gas-phase reaction GaH2(NHtBu) → GaH + tBuNH2; r²SCAN-D4//PBE0-D3(BJ) (remark: not checked against measurements); single-step enthalpy barrier at 298 K: 227.5 kJ/mol
Cu(111) (clean surface), surface Cu atom (bonded to 9 Cu, and to I of the adsorbate; level with the adsorbate-free surface's top heavy atom; one of 6 alike) beside reacted I2 (split into 2 × I (on Cu)), θ = 1.14 nm⁻²; r²SCAN on r²SCAN+rVV10 geometries (remark: other products may be lower); net Bader charge of the copper atom in the ground state: 0.06 e; net Bader charge of the core-ionized copper atom, core-hole charge included: 0.56 e